First-principles data

* amorphous indium gallium oxide with an atomic In:Ga ratio of 2:1, Ga atom (bonded to 6 O; to 4 O without the defect; 3.72 Å from the defect) at interstitial H (charge -1; as H on metal; nearest metals In at 1.8 Å, In at 2.0 Å, Ga at 2.4 Å, Ga at 3.3 Å and Ga at 3.6 Å): LAK on r2SCAN geometries (remark: such values missed their lab check; a learned potential made the glass; usually not the lowest form at this charge) gallium-71 quadrupolar coupling C_Q 18.9 MHz
* amorphous indium gallium oxide with an atomic In:Ga ratio of 1:2, Ga atom (bonded to 4 O; 3.84 Å from the defect) at an O vacancy holding one H (charge +1; as H on metal; the missing O was bonded to 3 Ga; nearest metals Ga at 1.6 Å, Ga at 2.8 Å, Ga at 2.9 Å, In at 3.1 Å and Ga at 3.5 Å): LAK on r2SCAN geometries (remark: such values missed their lab check; a learned potential made the glass) gallium-71 quadrupolar coupling C_Q 22.1 MHz